Calculated properties

crystal	space group	case	method	result	measured
plumbous chloride	P21/m, monoclinic	+1.5% biaxial strain in the (100) plane, other dimensions held	HSE06+BSE	BSE refractive index at 589 nm 2.360	unstrained PbCl2 (cotunnite, Pnma): refractive index 2.217 (at 589 nm)
CoNbTa	Fmmm, orthorhombic	-	GGA-PBEsol	formation energy per atom -0.23 eV per atom	-
TaSrO3	Imma, orthorhombic	-	r2SCAN+rVV10	mean atomic volume 13.0 Å3/atom	-
MgCdZnTe2Se	C2	-	PET-MAD-S 1.6 (machine-learned potential)	Hill-averaged shear modulus GH 17.27 GPa; Young's modulus E in the Hill approximation 45.67 GPa; frequency of the highest optical mode at Γ in the computed cell 292.7 cm^-1; excess enthalpy over a mechanical mixture of Imm2 MgCdZnSe3 and Imm2 MgCdZnTe3 17.07 meV/atom; νH 0.322; polycrystalline longitudinal elastic wave velocity vl 3.653 km/s	-